compound	case	functional	remark	¹⁷O NMR quadrupolar coupling parameter C_Q [MHz]
amorphous InGaZnO4 (a-InGaZnO4)	O atom (bonded to 2 In and 2 Ga; 2.91 Å from the defect) at an O vacancy holding one H (charge +1; as H on metal; the missing O was bonded to 1 In, 1 Ga and 1 Zn; nearest metals Ga at 1.7 Å, Zn at 2.1 Å, In at 2.3 Å, Zn at 2.8 Å and Zn at 3.0 Å)	HSE06 on r2SCAN geometries	such values missed their lab check; a learned potential made the glass	1.03